{"formula": "LaBi₃Ni₄O₁₂ (lanthanum bismuth nickel oxide)", "sg": "P1, No. 1", "xc": "r²SCAN", "density [g/cc]": 8.77, "decomposition energy ΔE_d (compound minus competing phases) [meV atom⁻¹]": 30, "atomisation energy per atom [eV/atom]": 4.65}
{"formula": "Mg₅O(OH)₈", "sg": "P3̄m1, No. 164", "xc": "r²SCAN+rVV10", "density [g/cc]": 2.58, "decomposition energy ΔE_d (compound minus competing phases) [meV atom⁻¹]": 10, "atomisation energy per atom [eV/atom]": 4.43}
{"formula": "GeSi₂O₆", "sg": "C2/c, No. 15", "xc": "r²SCAN", "density [g/cc]": 2.97, "decomposition energy ΔE_d (compound minus competing phases) [meV atom⁻¹]": 42, "atomisation energy per atom [eV/atom]": 5.94}
{"formula": "Ca₅O₄(OH)₂", "sg": "P3̄m1, No. 164", "xc": "r²SCAN+rVV10", "density [g/cc]": 3.04, "decomposition energy ΔE_d (compound minus competing phases) [meV atom⁻¹]": 18, "atomisation energy per atom [eV/atom]": 5.32}
{"formula": "Cd₃TeSe₂", "sg": "Cc, No. 9", "xc": "r²SCAN+rVV10", "density [g/cc]": 5.68, "decomposition energy ΔE_d (compound minus competing phases) [meV atom⁻¹]": 7, "atomisation energy per atom [eV/atom]": 2.63}
{"formula": "Ca2MgPd2", "sg": "Immm", "xc": "r²SCAN", "density [g/cc]": 4.65, "decomposition energy ΔE_d (compound minus competing phases) [meV atom⁻¹]": -13, "atomisation energy per atom [eV/atom]": 3.47, "electronic density of states at the Fermi level N(E_F) [per eV per atom]": 0.41}
{"formula": "Sr5V3O13", "sg": "P63/m", "xc": "r²SCAN+U", "density [g/cc]": 4.06, "decomposition energy ΔE_d (compound minus competing phases) [meV atom⁻¹]": 20}
{"formula": "half-Heusler TaCoSn", "sg": "F-43m", "xc": "r²SCAN", "density [g/cc]": 11.48, "decomposition energy ΔE_d (compound minus competing phases) [meV atom⁻¹]": -110, "atomisation energy per atom [eV/atom]": 5.56}